Crystal; Space group; Method; Bare Drude plasma energy [eV]; Minimum Drude plasma frequency over polarization directions [eV]; Lowest plasmon energy [eV]; Solar absorptivity of the opaque material [%]; Visible light transmittance of a 10 nm film [%]; Hyperbolic bandwidth [eV]
PdPtSe4; C2/m; r2SCAN+rVV10; 3.04; 2.78; 21.29; 42; 18; 0.00